{"formula": "AuErSn", "sg": "P6₃mc", "xc": "r2SCAN", "energy of formation [eV/atom]": -0.91}
{"formula": "AuBiSr", "sg": "P6̄m2", "xc": "r2SCAN", "energy of formation [eV/atom]": -0.80}
{"formula": "BNi₂Pd", "sg": "Cmcm", "xc": "LDA", "remark": "doubtful: it includes the strain energy of another functional's geometry", "energy of formation [eV/atom]": -0.26}
{"formula": "BaIn4Sb2", "sg": "C2/m", "xc": "HSE06", "remark": "doubtful: it includes the strain energy of another functional's geometry", "energy of formation [eV/atom]": -0.33}
{"formula": "AuBr₄Tl", "sg": "C2/m", "case": "free-standing 2D crystal, 1-layer", "xc": "r²SCAN+rVV10", "energy of formation [eV/atom]": -0.60}
{"formula": "SSe₂TeZn₄", "sg": "Pm", "xc": "r2SCAN", "remark": "doubtful: it includes the strain energy of another functional's geometry", "energy of formation [eV/atom]": -0.77}
{"formula": "Ga6Al2P5Sb3", "sg": "R3m", "xc": "r2SCAN", "energy of formation [eV/atom]": -0.34}
{"formula": "Pt₂TaV", "sg": "C2/m", "xc": "r2SCAN", "energy of formation [eV/atom]": -0.64}
{"formula": "PdCuBr6", "sg": "C2/m", "case": "sheet, 1 layer", "xc": "r²SCAN+D3(BJ)", "energy of formation [eV/atom]": -0.42}
{"formula": "Au₃Pd₅Rh", "sg": "Imm2", "xc": "MACE-MPA-0 (machine-learned potential)", "energy of formation [eV/atom]": 0.01}
{"formula": "9R-barium metasilicate", "experiment": "BaSiO3 (P212121): formation enthalpy = -388.7 kcal/mol (298 K)", "xc": "r2SCAN", "energy of formation [eV/atom]": -3.03}
{"formula": "Rb2KAs", "sg": "P63/mmc", "xc": "HSE06", "energy of formation [eV/atom]": -0.33}
{"formula": "Bi₃Ca₄O₁₄Sb", "sg": "C2/m", "xc": "PBEsol", "energy of formation [eV/atom]": -1.90}
{"formula": "P₂SSbSc₄", "sg": "Cmmm", "xc": "r2SCAN", "energy of formation [eV/atom]": -1.64}
{"formula": "Br₄I₄La₃Sc", "sg": "Cm", "xc": "HSE06+D3(BJ)", "energy of formation [eV/atom]": -1.92}
{"formula": "Cu₂Mo₂NiPt₆W", "sg": "Amm2", "xc": "r²SCAN+rVV10", "energy of formation [eV/atom]": -0.26}
{"formula": "Fe4CoPt2Ni", "sg": "P4mm", "xc": "HSE06", "remark": "doubtful: it includes the strain energy of another functional's geometry", "energy of formation [eV/atom]": -0.39}
{"formula": "Hf6CuZn5", "sg": "Immm", "xc": "PBEsol", "energy of formation [eV/atom]": -0.19}
{"formula": "Fe₅GaIr₆", "sg": "C2/m", "xc": "PET-OMat-S (machine-learned potential)", "remark": "not the ground state", "energy of formation [eV/atom]": -0.09}
{"formula": "Cs₄O₄Pt", "sg": "I4/m", "xc": "rVV10", "remark": "doubtful: it includes the strain energy of another functional's geometry", "energy of formation [eV/atom]": -1.28}
{"formula": "La₂P₂Y", "sg": "P4/mbm", "xc": "PET-OMAD-S (machine-learned potential)", "energy of formation [eV/atom]": -1.26}
{"formula": "La2Pd6B", "sg": "P-3m1", "xc": "r²SCAN+SOC", "remark": "doubtful: it includes the strain energy of another functional's geometry", "energy of formation [eV/atom]": -0.72}
{"formula": "Cu₂Ti", "sg": "P6₃/mmc", "xc": "PBEsol", "energy of formation [eV/atom]": -0.06}
{"formula": "NiOZr₃", "sg": "Cmcm", "xc": "r2SCAN", "energy of formation [eV/atom]": -1.43}